DFT results

Calculations on a (110)-oriented AlLa3O6 surface (Cmc2_1, #36) with band alignment in G0W0 (on r2SCAN's bands) yield an ionisation potential of the most stable crystal face from one-shot GW of 6.12 eV and a G0W0 electron affinity of -0.75 eV.
With band alignment in G0W0 (on r2SCAN's bands), we obtain for a (100)-oriented barium tritelluride surface (P-42_1m, #113) an ionisation potential of the most stable crystal face from one-shot GW of 6.11 eV and an EA (G0W0, most stable surface) of 4.46 eV.
With band alignment in G0W0 (on r2SCAN's bands), we obtain for the (0001) surface of 1T-HfS2 (P-3m1) an ionisation potential of the most stable crystal face from one-shot GW of 7.20 eV and a G0W0 electron affinity of 5.07 eV.
With band alignment in G0W0 (on r2SCAN's bands), we obtain for a (111)-oriented mercuric tungstate surface (C2/c, #15) an ionisation potential of the most stable crystal face from one-shot GW of 8.65 eV and an EA (G0W0, most stable surface) of 4.57 eV.
With band alignment in G0W0 (on r2SCAN's bands), we obtain for a (110)-oriented Pt2Tl2O7 surface (Fd-3m, #227) (remark: a learned potential puts a cut that couldn't be used 0.15 J/m² lower) an ionisation potential of the most stable crystal face from one-shot GW of 6.81 eV and an EA (G0W0, most stable surface) of 5.11 eV.
With band alignment in G0W0 (on r2SCAN's bands), we obtain for a (0001)-oriented Al2Mg2S5 surface (P-3m1, #164) an ionisation potential of the most stable crystal face from one-shot GW of 6.74 eV and a G0W0 electron affinity of 2.90 eV.
Calculations on a (110)-oriented pyrochlore scandium digermanate surface with band alignment in G0W0 (on r2SCAN's bands) yield an ionisation potential of the most stable crystal face from one-shot GW of 8.42 eV and a G0W0 electron affinity of 1.96 eV.
With band alignment in G0W0 (on r2SCAN's bands), we obtain for a (100)-oriented Ba2O5Se surface (P2_1/c, #14) an ionisation potential of the most stable crystal face from one-shot GW of 5.51 eV and a G0W0 electron affinity of 1.10 eV.
Calculations on the (010) surface of SrSn2O3 (Pcca) with band alignment in G0W0 (on r2SCAN's bands) yield an ionisation potential of the most stable crystal face from one-shot GW of 6.75 eV and a G0W0 electron affinity of 3.00 eV.
With band alignment in G0W0 (on r2SCAN's bands), we obtain for the (001) surface of Bi3NbO7 (C2221) (remark: from the mean of two faces 1.1 eV apart; about 1.3 eV less on a face of like energy) an ionisation potential of the most stable crystal face from one-shot GW of 6.05 eV and a G0W0 electron affinity of 2.86 eV.
With band alignment in G0W0 (on r2SCAN's bands), we obtain for a (010)-oriented V3LaBa3O12 surface (Cm, #8) an ionisation potential of the most stable crystal face from one-shot GW of 7.99 eV and an EA (G0W0, most stable surface) of 2.16 eV.
Calculations on a (112)-oriented Al2GeSe surface (P-4m2, #115) with band alignment in G0W0 (on r2SCAN's bands) yield an ionisation potential of the most stable crystal face from one-shot GW of 5.81 eV and an EA (G0W0, most stable surface) of 4.31 eV.
With band alignment in G0W0 (on r2SCAN's bands), we obtain for a (001)-oriented Tb2CaSe4 surface (Pnma, #62) (remark: 4f levels left out) an ionisation potential of the most stable crystal face from one-shot GW of 6.54 eV and a G0W0 electron affinity of 3.97 eV.
With band alignment in G0W0 (on r2SCAN's bands), we obtain for a (010)-oriented RaBePO4F surface (Cc, #9) an ionisation potential of the most stable crystal face from one-shot GW of 9.50 eV and an EA (G0W0, most stable surface) of 0.24 eV.
With band alignment in G0W0 (on r2SCAN's bands), we obtain for the (100) surface of BaSi2O5 (Pnma) an ionisation potential of the most stable crystal face from one-shot GW of 7.15 eV and an EA (G0W0, most stable surface) of -0.91 eV.
Calculations on the (0001) surface of alpha-Sr3(PO4)2 (R-3m) with band alignment in G0W0 (on r2SCAN's bands) yield an ionisation potential of the most stable crystal face from one-shot GW of 6.45 eV and a G0W0 electron affinity of -2.43 eV.